Simulation summary

We ran LAK on r²SCAN geometries on a Zn atom (bonded to 5 O; to 4 O without the defect; 3.53 Å from the defect) at an O vacancy holding one H (charge +1; as H on metal; the missing O was bonded to 2 Ga and 1 Zn; nearest metals Zn at 2.0 Å, Ga at 2.5 Å, Ga at 3.3 Å, In at 3.6 Å and In at 3.7 Å) in amorphous InGaZnO4 with a low mass density of 4.75 g cm⁻³ (remark: such values missed their lab check; a learned potential made the glass; includes a lasting rearrangement of the glass) and found that its quadrupole coupling C_Q of ⁶⁷Zn is 18.7 MHz.